DFT results

O-transfer channel of the gas-phase Ru(C6H6) + N2O reaction leading to RuO(C6H6) + N2 | ωB97M-V//ωB97X-D3(BJ) (ωB97X-V for some structures) (remark: this method missed its lab check on activation energies) | activation enthalpy at 298 K (from separated reactants, singlet path) -3.1 kJ/mol
gas-phase addition reaction of WO2Cl2 with Si2H6 giving W(SiH3O)2Cl2 | ωB97M-V//ωB97X-D3(BJ) (remark: not checked against measurements; spin-contaminated; strong spin-orbit coupling is left out) | activation enthalpy at 298 K (from separated reactants, singlet path) 201.8 kJ/mol
gas-phase reaction MoBr5 + SiH4 → MoHBr4 + SiH3Br | CCSD(T)//PBE0-D3(BJ) (remark: not checked against measurements) | activation enthalpy at 298 K (one step, from separated reactants) 49.7 kJ/mol
gas-phase reaction Al(dmap)I2 → Al(CH3)I2 + CH3N(CH3)CH2CHO, dmap: 1-dimethylamino-2-propoxide | RPBE//PBE0-D3(BJ) (remark: the same calculation in ωB97M-V missed its lab check on main-group barriers) | activation enthalpy at 298 K (one step) 254.2 kJ/mol